Li2RbSb [R-3m] by HSE06 => density 3.061 g/cm³, mean distance to the nearest neighbour 2.923 Å, lattice constant a 4.769 Å, lattice constant c 18.27 Å, mean distance from the Rb site to its 2 nearest neighbours 3.373 Å
As4HgSc4Se [R3m] by HSE06 => density 4.410 g/cm³, mean distance to the nearest neighbour 2.613 Å, lattice constant a 4.342 Å, lattice constant c 52.50 Å, mean distance from the Sc site to its 4 nearest neighbours 2.637 Å
Al2Cd3Se6 [R3] by r²SCAN => density 4.707 g/cm³, mean distance to the nearest neighbour 2.465 Å, lattice constant a 7.266 Å, lattice constant c 20.03 Å, mean distance from Cd to its 4 nearest neighbours 2.645 Å
Ag2B2SeTe3 [C2] by HSE06 => density 6.367 g/cm³, mean distance to the nearest neighbour 2.313 Å, lattice constant a 11.43 Å, lattice constant b 6.132 Å, lattice constant c 5.947 Å, β of the conventional cell 119.0 °
CrN3WZr [P3m1] by r²SCAN => density 10.03 g/cm³, mean distance to the nearest neighbour 2.126 Å, lattice constant a 2.885 Å, lattice constant c 8.473 Å, mean distance from the Zr site to its 6 nearest neighbours 2.348 Å
molybdenum trichloride [R-3c] by HSE06 (remark: not the ground state) => density 3.661 g/cm³, mean distance to the nearest neighbour 2.459 Å, lattice constant a 6.158 Å, lattice constant c 16.76 Å, mean distance from the Cl site to its 2 nearest neighbours 2.459 Å [lab value: MoCl3 (α, C2/m): density 3.74 g/cm³]
BrCdCs2 [Cmcm] by r²SCAN => density 3.618 g/cm³, mean distance to the nearest neighbour 3.442 Å, lattice constant a 5.289 Å, lattice constant b 30.39 Å, lattice constant c 5.234 Å, mean distance from Cd to its 2 nearest neighbours 2.895 Å
Ag2AlGaS6Zn2 [P1] by HSE06 => density 4.177 g/cm³, mean distance to the nearest neighbour 2.314 Å, lattice constant a 6.762 Å, lattice constant b 6.767 Å, lattice constant c 6.840 Å, mean distance from the S site to its 4 nearest neighbours 2.399 Å